crystal & system & method & remark & result \\
\hline
thermal atomic layer deposition of ruthenium from Ru(acac)2(CO)2 and H2 on the Ru(0001) surface & doses: 10 Pa for 2 s then 100 Pa for 10 s, with 5 s purges, acac: acetylacetonate & a mean-field microkinetic model on r2SCAN+rVV10//rev-vdW-DF2 (worse than guessing on published processes) & this model missed its lab check; the model has no sink for the precursor's carbon, so any that stays limits growth; no growth of Ru, with solid C favoured; that may be false, as this functional puts deposition too far uphill; not yet steady & net number of Ru atoms deposited per unit area per cycle at 100 °C 0.012 atoms/nm² \\
thermal ALD of RuSi on Ru/Si-terminated CsCl-type RuSi(110) from RuH2(PF3)4, then SiH2I2 & doses: 10 Pa for 2 s then 100 Pa for 10 s, with 5 s purges & a mean-field microkinetic model on r2SCAN+rVV10//rev-vdW-DF2 (worse than guessing on published processes) & this model missed its lab check; growth from the precursor alone may be false; some by-products' volatility is assumed; no growth of RuSi; that may be false, as this functional puts deposition too far uphill & net number of Ru atoms deposited per unit area per cycle at 100 °C 0.00 atoms/nm²; net number of Si atoms deposited per unit area per cycle at 100 °C 0.00 atoms/nm² \\